First-principles data

PBEsol on HSE06 geometries predicts that Hf on Al's site next to Li on Al's site in wurtzite AlN [P63mc] (charge 0, spin 1/2, about C1 symmetry, nucleus: Al with 4 N at 1.87 to 1.91 Å, 1.91 Å from the atom with the most spin) (remark: the isotropic part lacks core polarization) has an isotropic hyperfine parameter a for ²⁷Al of -18.9 MHz and a ²⁷Al anisotropic hyperfine constant b (A∥ = a + 2b) of 0.90 MHz.
DD-PBE0 on HSE06 geometries predicts that C_O–C_O in α-Al2O3 (charge +1, spin 1/2, about C1 symmetry, nucleus: Al with 5 O at 1.86 to 1.97 Å and 1 C at 2.04 Å, 2.78 Å from the atom with the most spin) (remark: the isotropic part lacks core polarization) has an isotropic hyperfine parameter a for ²⁷Al of 109 MHz and a ²⁷Al anisotropic hyperfine constant b (A∥ = a + 2b) of 7.63 MHz.